Simulation summary

[HSE06 hybrid DFT] HfZrTeSe (Pm), 1 + 1 superlattice: formation energy per atom = -1.1 eV per atom
[DFT-LDA] MnCoSi (P63/mmc): formation energy per atom = -0.5 eV per atom